[DFT-PBE] hexagonal close-packed iridium, (11-20) slab, 8.3 Å thick film: mean distance to the nearest neighbour = 2.609 Å, distance between the film's outermost nuclei = 6.564 Å, shortest distance between two atoms = 2.598 Å
[DFT-PBE] FeCoB2 (Pmn21), (100) slab, 6.0 Å thick film: mean distance to the nearest neighbour = 1.927 Å, distance between the film's outermost nuclei = 4.404 Å, shortest distance between two atoms = 1.773 Å
[DFT-PBEsol] Si2CGe (R3m), (11-20) slab, 10.1 Å thick film (remark: doubtful: the cells may differ in a second way, such as a distortion that only some of them made, so their differences needn't come from the stated change): mean distance to the nearest neighbour = 2.012 Å
[DFT-PBEsol] Ba2Bi3 (Immm), (010) surface, 11.7 Å film: mean distance to the nearest neighbour = 3.291 Å, distance between the film's outermost nuclei = 10.71 Å, shortest distance between two atoms = 3.016 Å